Simulation summary

tetragonal ZrOS (P4/nmm), holes; HSE06 + SOC; thermoelectric power at room temperature and a carrier density of 1e+18 cm⁻³: 438 μV/K; thermoelectric power at room temperature and a carrier density of 1e+19 cm⁻³: 250 μV/K; thermoelectric power at room temperature and a carrier density of 1e+20 cm⁻³: 116 μV/K; thermoelectric power at room temperature and a carrier density of 1e+21 cm⁻³: 34 μV/K
LiSrAlF$_6$ (LiSAF), electron carriers; r2SCAN + SOC; thermoelectric power at room temperature and a carrier density of 1e+18 cm⁻³: -422 μV/K; thermoelectric power at room temperature and a carrier density of 1e+19 cm⁻³: -229 μV/K; thermoelectric power at room temperature and a carrier density of 1e+20 cm⁻³: -77 μV/K
BaSr(SeO$_4$)$_2$ (R$\bar{3}$, no. 148), p-type carriers; r2SCAN + SOC (remark: The holes are so heavy that they may hop rather than move in bands, which the calculation assumes); thermoelectric power at room temperature and a carrier density of 1e+18 cm⁻³: 745 μV/K; thermoelectric power at room temperature and a carrier density of 1e+19 cm⁻³: 547 μV/K; thermoelectric power at room temperature and a carrier density of 1e+20 cm⁻³: 353 μV/K; thermoelectric power at room temperature and a carrier density of 1e+21 cm⁻³: 179 μV/K
ordered Ba$_{0.2}$Ca$_{0.8}$Se (C2/m, no. 12), p-type carriers; HSE06 + SOC; thermoelectric power at room temperature and a carrier density of 1e+18 cm⁻³: 489 μV/K; thermoelectric power at room temperature and a carrier density of 1e+19 cm⁻³: 294 μV/K; thermoelectric power at room temperature and a carrier density of 1e+20 cm⁻³: 120 μV/K; thermoelectric power at room temperature and a carrier density of 1e+21 cm⁻³: 32 μV/K